Simulation summary

LDA on r2SCAN+rVV10 geometries gives an isolated slab with 6 metal-atom layers built from bulk P21/c HfO₂ in the (001) orientation (2×1 cell, bare, 2 Nd on Hf sites and 1 O vacancy per 53 Å² cell, dopants in the outermost cation layer) (remark: not checked against measurements; includes a lasting rearrangement of the host) a neodymium dissolution energy (hexagonal Nd₂O₃ in, monoclinic HfO₂ out) of -0.772 eV per Nd and a change in E_vac(dopant side) − E_vac(far side) due to doping of -1.51 eV.